beryllium telluride (BeTe) in F-43m, cubic, (111)[1-10] shear loading, all other σij = 0 by r2SCAN → distance between the Be-Te neighbours that the load stretches most (at 17.5% shear strain) 2.492 Å, distance between the Be-Te neighbours that the load stretches most (at 21% shear strain) 2.508 Å, distance between the Be-Te neighbours that the load stretches most (at 24.5% shear strain) 2.527 Å, distance between the Be-Te neighbours that the load stretches most (at 28% shear strain) 2.549 Å, distance between the Be-Te neighbours that the load stretches most (at 31.5% shear strain) 2.575 Å, distance between the Be-Te neighbours that the load stretches most (at 35% shear strain) 2.607 Å